Calculated properties

| Compound | Space group | Case | Functional | net spin moment [μB/atom] | experiment |
|---|---|---|---|---|---|
| Gd2Ir3Pb5 | Cmc21 | - | PBE+U | 1.4 | - |
| NbReTe₄ | P3m1 | - | LDA | 0.1 | - |
| V₃CdO₇ | R-3 | - | PBE+U | 0.0 | - |
| VNaKF₆ | F-43m | (001) plane strained biaxially by -1% | rSCAN | 0.1 | - |
| AuMnP | P-62m | - | SCAN | 1.4 | - |
| Co₉Fe | Amm2 | - | r2SCAN | 1.9 | - |
| Fe₃CoB₄ | Pm | -3.6% equibiaxial strain in (010), other strain components zero | PBE | 0.4 | - |
| Co3Ni4Cu3 | P3m1 | -2% biaxial strain in the (0001) plane | r2SCAN | 0.8 | - |
| MnSrRbO₃ | Cmce | - | r2SCAN | 0.7 | - |
| La3FeAl2O9 | P4/mmm | - | WC | 0.2 | - |
| Fe | I4/mmm | -1.6% axial strain in the [100] direction | PBE | 0.0 | Fe (bct, I4/mmm): saturation moment per atom 2.2 μB (40 K, 0.8 nm film on MgO(001), Au capped, polarised neutron reflection) |
| AlRuMnTa | F-43m | (001) plane strained biaxially by -1.5% | LDA | 0.2 | - |
| CoMnTe₂ | Pmma | (001) plane strained biaxially by -3% | AM05 | 0.5 | - |
| O3-type CrNaS₂ | R-3m | (0001) plane strained biaxially by -1% | B3LYP | 0.8 | - |
| CoRu | P3m1 | (0001) plane strained biaxially by -1% | r2SCAN | 0.8 | - |
| Cs2V4O9 | P42/m | - | r2SCAN | 0.3 | - |